Simulation summary

formula & symmetry & method & mass density [g cm⁻³] & mean nearest-neighbour distance [Å] & unit-cell parameter a [Å] & b [Å] & c-axis length [Å] & mean Ni-site bond distance (CN = 4) [Å] \\
\hline
CuNi3O4 & Fmmm & rev-vdW-DF2 & 6.881 & 2.007 & 5.792 & 5.794 & 8.733 & 2.039 \\